clean Si(001)-2×1, band of the umbrella of SiH3 bonded to Ge (one mode per cell) at the reacting site after the step SiH4(g) → SiH3* + H* (at neighbouring atoms of two dimers in one row (bare Ge and bare Ge)), 2.4 nm² cell
functional: r2SCAN+rVV10
remark: the product may have lower forms
wave number (harmonic): 850 cm-1
harmonic frequency with H replaced by D: 629 cm-1

α-cristobalite SiO2(101) with 4.9 single silanols per nm², band of the umbrella of SiH3 bonded to O (one mode per cell) at the reacting site after the step O-H* + SiH3(NiPr2) → O-SiH3* + HNiPr2, 1.6 nm² cell
functional: r2SCAN+rVV10
remark: such values missed their lab check in r2SCAN+rVV10; the product may have lower forms
wave number (harmonic): 996 cm-1
harmonic frequency with H replaced by D: 773 cm-1

ferroelectric orthorhombic hafnium(IV) oxide, defect pair of scandium incorporated on the hafnium sublattice and carbon incorporated on the oxygen sublattice (Sc_Hf–C_O), charge -1, at a 3-fold site of O, C1 symmetry, local vibrational mode: the only one
functional: PBEsol at r2SCAN's lattice
remark: its lab check passed, but had no case like this; the structure may be metastable in r2SCAN; may lie within the host's longitudinal optical band
wave number within the harmonic approximation: 822 cm-1

alpha-aluminum(III) oxide [R-3c], defect pair of yttrium incorporated on the aluminum sublattice and carbon incorporated on the aluminum sublattice (Y_Al–C_Al), charge +1, C1 symmetry, local vibrational mode: the 2nd highest of 3
functional: RPBE at r2SCAN's lattice
remark: its lab check passed, but had no case like this
wave number within the harmonic approximation: 1384 cm-1

β-Si3N4(0001) with 6.0 NH2 and 6.0 NH per nm², band of the antisymmetric N-H stretch of weakly hydrogen-bonded NH2 bonded to Si (3 modes per cell) at the reacting site before the step N-H* + Si(nPr)Cl3 → N-Si(nPr)Cl2* + HCl, 1.5 nm² cell
functional: r2SCAN+rVV10
remark: such values missed their lab check in r2SCAN+rVV10
harmonic band position averaged over modes with intensities as weights: 3600 cm-1
harmonic frequency with H replaced by D: 2654 cm-1

wurtzite zinc monoxide, defect pair of the hydrogen interstitial and copper incorporated on the zinc sublattice (H_i–Cu_Zn), charge +1, Cs symmetry, local vibrational mode: the 3rd highest of 4, a bend or wag of H across its bond to O
functional: RPBE at r2SCAN's lattice
wave number within the harmonic approximation: 689 cm-1

AlN(10-10) passivated with one NH2 group on every outermost Al and one H atom on every outermost N, band of the antisymmetric N-H stretch of weakly hydrogen-bonded NH2 bonded to Al (4 modes per cell) at the reacting site after the step N-H* + MoO2Cl2 → N-MoO2Cl* + HCl, 0.9 nm² cell
functional: r2SCAN+rVV10
remark: the product may have lower forms
harmonic band position averaged over modes with intensities as weights: 3529 cm-1
harmonic frequency with H replaced by D: 2595 cm-1

Ge(100)-(2×1) with the dangling bond of each dimer atom saturated by H, band of the rock of CH3 bonded to N (the 3rd highest in wavenumber of 3 such; 6 modes per cell) at the reacting site after the step Ge-H* + Hf(NMe2)4 → Ge-Hf(NMe2)3* + HNMe2, 1.3 nm² cell
functional: r2SCAN+rVV10
remark: the product may have lower forms
harmonic band position averaged over modes with intensities as weights: 1082 cm-1
harmonic frequency with H replaced by D: 832 cm-1

dimerized 2×1 (100) surface of Si0.5Ge0.5 with one hydrogen atom chemisorbed on each dimer atom, band of the Ge-H stretch of GeH bonded to two Ge and Si (one mode per cell) at the reacting site after the step Si-H* + Hf(NMe2)4 → Si-Hf(NMe2)3* + HNMe2, 1.2 nm² cell
functional: DFT-PBEsol
remark: one random arrangement of the alloy; the product may have lower forms
wave number (harmonic): 1954 cm-1

monoclinic zirconium(IV) oxide [P21/c], defect pair of nitrogen incorporated on the oxygen sublattice and chlorine incorporated on the oxygen sublattice (N_O–Cl_O), charge +3, at a 3-fold site of O, C1 symmetry, local vibrational mode: the only one, mainly a stretch of O-N
functional: PBEsol at r2SCAN's lattice
remark: its lab check passed, but had no case like this
wave number within the harmonic approximation: 1024 cm-1

gaseous HfCl2⁺, doublet, cation of: hafnium dichloride
functional: ωB97X-D3(BJ)
harmonic frequency 1 of 3 (lowest to highest): 100 cm-1
harmonic frequency 2 of 3 (lowest to highest): 453 cm-1
harmonic frequency 3 of 3 (lowest to highest): 455 cm-1

bixbyite In2O3 [Ia-3], interstitial N, charge +3, C2 symmetry, local vibrational mode: the 3rd highest of 3
functional: RPBE at r2SCAN's lattice
remark: its lab check passed, but had no case like this
wave number within the harmonic approximation: 831 cm-1